Calculated properties

compound	system	theory	remark	q(EF = E_VBM), Si0.75Ge0.25 [e]	equilibrium charge state with EF at the conduction band edge of Si0.75Ge0.25 [e]
W on Si's site near the interface of pseudomorphic Si0.75Ge0.25 on Si(001)	2.1 Å into the Si0.75Ge0.25 from interface 1, site bonded to 4 Si	r²SCAN	one site in one model; shallow levels aren't counted	0.00	-1
Cl-decorated V_O near the interface of SiO2 on Si0.75Ge0.25(001) strained to match Si	0.3 Å from interface 1 on the Si0.75Ge0.25 side	TASK	one site in one model; shallow levels aren't counted	1	-1